{"compound": "ordered InP0.2As0.8", "space_group": "Imm2, orthorhombic", "system": "(010) face, t_film = 10.7 Å", "method": "PBEsol", "E_surf [J/m^2]": 0.56}
{"compound": "CdZn2CuTi2MgSi2", "space_group": "Amm2, orthorhombic", "method": "PBEsol", "cell volume per atom [Å³/atom]": 15.4}
{"compound": "NiCu2Al", "space_group": "Cm", "system": "neutral Cu-on-Ni antisite, 36-atom cell", "method": "HSE06", "average DOS within approximately ±0.4 eV of the Fermi level [states/eV per atom]": 0.277}
{"compound": "Ga2MoTi3", "space_group": "Cmmm, orthorhombic", "system": "(100) face, t_film = 6.4 Å", "method": "SG4", "remark": "doubtful: it includes the strain energy of another functional's geometry", "E_surf [J/m^2]": 2.41}
{"compound": "Y5Ni2Sn", "space_group": "Fmmm", "system": "neutral Sn-on-Ni antisite, 32-atom cell", "method": "HSE06", "average DOS within approximately ±0.4 eV of the Fermi level [states/eV per atom]": 0.745}
{"compound": "InGaNAs", "space_group": "Pmc21", "method": "r²SCAN", "a [angstrom]": 3.816, "lattice parameter b [angstrom]": 6.542, "lattice parameter c [angstrom]": 5.985, "volumetric mass density [g/cm3]": 6.080, "nearest-neighbor distance averaged over all atoms [angstrom]": 2.144, "minimum distance between any two atoms [angstrom]": 1.963}
{"compound": "KNaPb2Br6", "space_group": "R3", "system": "Al substituting for Pb (site 1 of 2), 1 in 6", "method": "r²SCAN", "calculated largest energy gap near the Fermi level [eV]": 1.972, "calculated energy of the lowest unoccupied state relative to the highest occupied state [eV]": 0.369}
{"compound": "CuAu3", "space_group": "Pm-3m, cubic", "system": "Re substituting for Cu (ReCu), 1/8 substitution", "method": "SevenNet-l3i5 (machine-learned potential)", "substitution energy E_sub [eV]": 2.61}
{"compound": "rock-salt lead polonide", "system": "(001) face, t_film = 13.1 Å", "method": "r²SCAN", "E_surf [J/m^2]": 0.16}
{"compound": "HfS3 (hafnium trisulfide)", "space_group": "P21/m, monoclinic", "system": "Ga substituting for Hf (GaHf), 1/8 substitution", "method": "rVV10", "substitution energy E_sub [eV]": 4.60}
{"compound": "Co3La3Sb", "space_group": "P63/m, hexagonal", "system": "(0001) face, t_film = 8.5 Å", "method": "PBEsol", "vacuum work function [eV]": 2.91}
{"compound": "ordered In0.5Ga0.5Se", "space_group": "Imm2, orthorhombic", "system": "isolated sheet, 2 ML", "method": "HSE06+D3", "cleaving energy [J/m^2]": 0.19}
{"compound": "Cu2CaAs2", "space_group": "P4/nmm, tetragonal", "system": "(100) face, t_film = 6.2 Å", "method": "WC", "vacuum work function [eV]": 4.21}
{"compound": "CuAg5", "space_group": "Cm, monoclinic", "method": "PET-MAD-S 1.6 (machine-learned potential)", "formation energy from the elements [eV per atom]": 0.07}
{"compound": "L12 SnPt3", "system": "Au substituting for Pt (AuPt), Au doping level: 16.7%", "method": "vdW-DF3-opt2", "average DOS within approximately ±0.4 eV of the Fermi level [states/eV per atom]": 0.474}
{"compound": "Ba2Sr3Au2O8", "space_group": "Fmm2", "method": "r²SCAN+D3(BJ)", "remark": "doubtful: it includes the strain energy of another functional's geometry", "enthalpy of mixing ΔH_mix from the I4/mmm end members Ba5Au2O8 and Sr5Au2O8 [meV per atom]": -0.344}